Computed values

Q: What does r²SCAN+rVV10 give for HfSnS₄ [P2/m, No. 10] (on the lattice of SnPtS4)?
A: The mean distance to the nearest neighbour is 2.533 Å and the mean distance from the Hf site to its 6 nearest neighbours is 2.534 Å.

Q: What does r²SCAN+rVV10 give for 2H-tungsten diselenide (+2.25% shear strain between [1-100] and [11-20])?
A: The mean distance to the nearest neighbour is 2.526 Å, the shortest distance from W to its first shell of neighbours is 2.526 Å and the longest distance from W to its first shell of neighbours is 2.543 Å.

Task: estimate the r2SCAN result for TiNiCu4Al2 [Pmmm] (+2% biaxial strain in the (010) plane, other dimensions held).
Answer: mean distance to the nearest neighbour 2.600 Å, shortest distance from Cu to its first shell of neighbours 2.579 Å and longest distance from Cu to its first shell of neighbours 2.839 Å

Task: estimate the r2SCAN result for AuCd₅Ga₄ [R3̄m, No. 166] (on the lattice of AuZn5Ga4).
Answer: mean distance to the nearest neighbour 2.676 Å and mean distance from the Cd site to its 12 nearest neighbours 2.851 Å

Task: estimate the r2SCAN result for a two-dimensional (2D) nanosheet of NbSeTe (on the lattice of MoSeTe).
Answer: mean distance to the nearest neighbour 2.641 Å, height between the outermost atoms 3.582 Å and mean distance from the Nb site to its 6 nearest neighbours 2.677 Å

Task: estimate the HSE06 result for Ca2Ta2O7 [Fd-3m] (+2% biaxial strain in the (001) plane, other dimensions held).
Answer: mean distance to the nearest neighbour 2.071 Å, shortest distance from Ta to its first shell of neighbours 1.985 Å and longest distance from Ta to its first shell of neighbours 1.999 Å

Q: What does r2SCAN give for delafossite PdCoO₂ (+2% uniaxial strain along [0001], other dimensions held)?
A: The mean distance to the nearest neighbour is 1.937 Å, the shortest distance from Pd to its first shell of neighbours is 2.037 Å and the longest distance from Pd to its first shell of neighbours is 2.037 Å.

Q: What does r2SCAN give for CdTiN2 [Pna21] (on the lattice of ZnTiN2)?
A: The mean distance to the nearest neighbour is 1.916 Å and the mean distance from the Cd site to its 4 nearest neighbours is 2.137 Å.

Task: estimate the PBEsol result for ordered InHf₀.₅Zr₀.₅F₅ [Cm, No. 8] (on the lattice of In2ZrTiF10).
Answer: mean distance to the nearest neighbour 2.071 Å and mean distance from the Hf site to its 6 nearest neighbours 2.006 Å

Task: estimate the r2SCAN result for famatinite Cu3SbS4 [I-42m] (+1.6% uniaxial strain along [110], other dimensions held).
Answer: mean distance to the nearest neighbour 2.319 Å, shortest distance from S to its first shell of neighbours 2.298 Å and longest distance from S to its first shell of neighbours 2.454 Å

Q: What does r²SCAN+rVV10 give for MoTlOCl₄ [C2, No. 5] (+3% uniaxial strain along [001], other dimensions held)?
A: The mean distance to the nearest neighbour is 2.297 Å, the shortest distance from O to its first shell of neighbours is 1.695 Å and the longest distance from O to its first shell of neighbours is 1.695 Å.

Task: estimate the r2SCAN result for MoPd5Te [P4/mmm] (on the lattice of CrPd5Te).
Answer: mean distance to the nearest neighbour 2.727 Å and mean distance from the Mo site to its 12 nearest neighbours 2.754 Å

Q: What does r2SCAN give for Ta₇Mo [R3̄m, No. 166] (+3.6% uniaxial strain along [1-100], other dimensions held)?
A: The mean distance to the nearest neighbour is 2.824 Å, the shortest distance from Mo to its first shell of neighbours is 2.792 Å and the longest distance from Mo to its first shell of neighbours is 2.931 Å.

Q: What does PBEsol give for SrPbF6 [R-3] (on the lattice of SrSnF6)?
A: The mean distance to the nearest neighbour is 2.120 Å and the mean distance from the Pb site to its 6 nearest neighbours is 2.080 Å.

Task: estimate the r2SCAN result for ordered TiSi₀.₅Ge₀.₅O₄ [I4̄m2, No. 119] (on the lattice of Hf2SiGeO8).
Answer: mean distance to the nearest neighbour 1.775 Å and mean distance from the Ti site to its 8 nearest neighbours 2.171 Å

Q: What does HSE06 give for thortveitite-type In2Ge2O7 [C2/m] (-3.6% biaxial strain in the (100) plane) (remark: doubtful: two programs disagree under PBEsol)?
A: The mean distance to the nearest neighbour is 1.798 Å, the shortest distance from O to its first shell of neighbours is 1.719 Å and the longest distance from O to its first shell of neighbours is 1.736 Å.

Q: What does HSE06 give for Ag₂InAsSe₄ [I4̄, No. 82] (on the lattice of Ag2InAsTe4)?
A: The mean distance to the nearest neighbour is 2.753 Å and the mean distance from the Se site to its 4 nearest neighbours is 2.811 Å.

Task: estimate the PBEsol result for CrBi₄Te₇ [C2/m, No. 12] (+1.6% biaxial strain in the (010) plane, other dimensions held).
Answer: mean distance to the nearest neighbour 2.939 Å, shortest distance from Te to its first shell of neighbours 2.718 Å and longest distance from Te to its first shell of neighbours 3.373 Å

Task: estimate the r²SCAN+D3(BJ) result for GaAs₅Se₆Te₃ [P3m1, No. 156] (+3% biaxial strain in the (0001) plane, other dimensions held).
Answer: mean distance to the nearest neighbour 2.720 Å, shortest distance from Te to its first shell of neighbours 2.958 Å and longest distance from Te to its first shell of neighbours 2.995 Å

Q: What does r2SCAN give for Mo₂RhPt [Cmmm, No. 65] (+4.5% shear strain between [100] and [010])?
A: The mean distance to the nearest neighbour is 2.715 Å, the shortest distance from Pt to its first shell of neighbours is 2.715 Å and the longest distance from Pt to its first shell of neighbours is 2.828 Å.

Q: What does r2SCAN give for Nb₅Ir₇ [Pmm2, No. 25] (+3.6% biaxial strain in the (001) plane, other dimensions held)?
A: The mean distance to the nearest neighbour is 2.755 Å, the shortest distance from Ir to its first shell of neighbours is 2.685 Å and the longest distance from Ir to its first shell of neighbours is 3.047 Å.

Q: What does HSE06 give for ordered Ga₀.₂Al₀.₈P₀.₄As₀.₆ [R3m, No. 160] (+5.4% shear strain between [11-20] and [0001])?
A: The mean distance to the nearest neighbour is 2.397 Å, the shortest distance from P to its first shell of neighbours is 2.370 Å and the longest distance from P to its first shell of neighbours is 2.417 Å.

Q: What does r2SCAN give for In2SnGeGa2Se6 [Amm2] (+2.25% biaxial strain in the (001) plane, other dimensions held)?
A: The mean distance to the nearest neighbour is 2.780 Å, the shortest distance from In to its first shell of neighbours is 2.852 Å and the longest distance from In to its first shell of neighbours is 3.202 Å.

Task: estimate the r2SCAN result for Ru₄Mo₃ [I4/mmm, No. 139] (on the lattice of W4Mo3).
Answer: mean distance to the nearest neighbour 2.611 Å and mean distance from the Ru site to its 8 nearest neighbours 2.786 Å